{"formula": "C6H8Br2N2Ni", "sg": "P2/c", "case": "on the lattice of C6H8Cl2N2Ni", "xc": "SOGGA", "remark": "doubtful", "hole mass (harmonic mean over directions) [m_e]": 2.352}
{"formula": "S4Se2Sn2Zr", "sg": "No. 12", "case": "-1.5% biaxial strain in the (001) plane", "xc": "rev-vdW-DF2", "remark": "doubtful: the gap is so narrow that the bands may be inverted", "hole mass (harmonic mean over directions) [m_e]": 0.296}
{"formula": "Mg2Zn3O5", "sg": "Imm2", "case": "-4.5% biaxial strain in the (001) plane", "xc": "GGA-PBEsol", "remark": "doubtful", "hole mass (harmonic mean over directions) [m_e]": 0.784}
{"formula": "lead sulfide", "sg": "No. 186", "xc": "r²SCAN-L", "hole mass (harmonic mean over directions) [m_e]": 0.441, "experiment": "PbS (halite, Fm-3m): hole mass = 0.1 m_e (density-of-states)"}
{"formula": "calcium tetraborate", "sg": "No. 63", "case": "+1.2% biaxial strain in the (001) plane", "xc": "GGA-PBEsol", "hole mass (harmonic mean over directions) [m_e]": 2.727, "energy relative to the unstrained cell [meV/atom]": 2.844, "mean in-plane stress, positive in tension [GPa]": 4.953}
{"formula": "HfLi4S4", "sg": "No. 121", "xc": "DFT-LDA", "hole mass (harmonic mean over directions) [m_e]": 1.371}
{"formula": "F5LaSr", "sg": "No. 123", "xc": "WC", "hole mass (harmonic mean over directions) [m_e]": 2.401}
{"formula": "rocksalt barium oxide", "sg": "No. 225", "case": "+1.5% shear strain between [001] and [110]", "xc": "GLLB-SC", "remark": "doubtful", "hole mass (harmonic mean over directions) [m_e]": 1.093}
{"formula": "SnCl2F", "sg": "I4/mmm", "xc": "PBEsol+D3(BJ)", "remark": "doubtful", "hole mass (harmonic mean over directions) [m_e]": 0.480}
{"formula": "titanium dioxide(B)", "case": "-0.5% uniaxial strain along [100]", "xc": "GGA-PBEsol", "hole mass (harmonic mean over directions) [m_e]": 3.757, "energy relative to the unstrained cell [meV/atom]": 0.224, "uniaxial stress, positive in tension [GPa]": -1.025, "experiment": "unstrained TiO2 (anatase, I41/amd): hole mass = 0.8 m_e (298 K)"}
{"formula": "C12H12S4", "sg": "No. 14", "case": "at 4 GPa", "xc": "SCAN", "hole mass (harmonic mean over directions) [m_e]": 0.631}
{"formula": "C5H3ClN2O2", "sg": "P1", "case": "at 4 GPa", "xc": "TASK", "remark": "doubtful", "hole mass (harmonic mean over directions) [m_e]": 1.778}
{"formula": "C3H6Cl6Si3", "sg": "P-1", "case": "at 0.5 GPa", "xc": "rVV10", "hole mass (harmonic mean over directions) [m_e]": 2.664}
{"formula": "NaO2Yb", "sg": "No. 166", "xc": "r²SCAN", "remark": "doubtful", "hole mass (harmonic mean over directions) [m_e]": 0.982}
{"formula": "ordered Sn0.2Ge0.8Te", "sg": "No. 8", "case": "+1% uniaxial strain along [100]", "xc": "GGA-PBEsol", "remark": "doubtful", "hole mass (harmonic mean over directions) [m_e]": 0.081}
{"formula": "ordered GeS0.4Se0.2Te0.4", "sg": "No. 107", "xc": "mTASK", "hole mass (harmonic mean over directions) [m_e]": 0.192, "median energy of the optical transitions [eV]": 2.060}
{"formula": "ordered Sn0.2Si0.8C", "sg": "No. 160", "xc": "GGA-PBEsol", "hole mass (harmonic mean over directions) [m_e]": 0.606, "shear modulus (Hill average) [GPa]": 150.7, "Young's modulus (Hill average) [GPa]": 360.4, "elastic constant C11 [GPa]": 419.1, "elastic constant C12 [GPa]": 103.0}
{"formula": "BrCl3Cs2Sn", "sg": "No. 107", "xc": "GGA-PBEsol", "hole mass (harmonic mean over directions) [m_e]": 0.192, "shear modulus (Hill average) [GPa]": 7.00, "Young's modulus (Hill average) [GPa]": 18.57, "elastic constant C11 [GPa]": 42.38, "elastic constant C12 [GPa]": 5.58}
{"formula": "ordered BeSn0.5Ge0.5P0.5As1.5", "sg": "No. 1", "case": "at 1 GPa", "xc": "GGA-PBEsol", "hole mass (harmonic mean over directions) [m_e]": 0.196}
{"formula": "diphosphorus triselenide", "sg": "No. 164", "xc": "r²SCAN", "remark": "doubtful: the gap is so narrow that the bands may be inverted", "hole mass (harmonic mean over directions) [m_e]": 0.334}
{"formula": "calcium tellurite", "sg": "No. 14", "case": "on the lattice of SrTeO3", "xc": "r²SCAN", "remark": "doubtful", "hole mass (harmonic mean over directions) [m_e]": 3.077}
{"formula": "ordered NaIn0.5Ga0.5Te2", "sg": "No. 38", "xc": "GGA-PBEsol", "remark": "doubtful", "hole mass (harmonic mean over directions) [m_e]": 0.965}
{"formula": "Ag3HfKTe4", "sg": "No. 215", "xc": "MVS", "hole mass (harmonic mean over directions) [m_e]": 0.592}
{"formula": "Ca3Hf2S7", "sg": "No. 139", "xc": "MVS", "hole mass (harmonic mean over directions) [m_e]": 0.678}
{"formula": "AuO2Rh", "sg": "No. 166", "case": "+1.8% shear strain between [1-100] and [0001]", "xc": "BLYP", "remark": "doubtful", "hole mass (harmonic mean over directions) [m_e]": 2.200}
{"formula": "cadmium sulfide", "sg": "No. 156", "xc": "r²SCAN", "hole mass (harmonic mean over directions) [m_e]": 0.381, "experiment": "CdS (wurtzite, zincblende): hole mass = 0.8 m_e (300 K)"}
{"formula": "NaHSe", "sg": "C2/m", "xc": "rev-vdW-DF2", "remark": "doubtful", "hole mass (harmonic mean over directions) [m_e]": 1.264}
{"formula": "manganese hexafluorotitanate", "sg": "No. 2", "case": "-3% biaxial strain in the (010) plane", "xc": "HSE", "remark": "doubtful", "hole mass (harmonic mean over directions) [m_e]": 1.962}
{"formula": "C3H5N9", "sg": "No. 2", "case": "+2% biaxial strain in the (001) plane, other dimensions held", "xc": "r²SCAN+D3(BJ)", "remark": "doubtful", "hole mass (harmonic mean over directions) [m_e]": 5.645}
{"formula": "lanthanum zirconate", "sg": "No. 227", "case": "-2% biaxial strain in the (001) plane", "xc": "SCAN", "hole mass (harmonic mean over directions) [m_e]": 0.821}
{"formula": "layered hexagonal MgMoN2", "case": "-0.5% uniaxial strain along [11-20]", "xc": "GLLB-SC", "hole mass (harmonic mean over directions) [m_e]": 0.455}
{"formula": "SO2", "sg": "Aea2", "case": "at 1 GPa", "xc": "DFT-LDA", "hole mass (harmonic mean over directions) [m_e]": 1.387}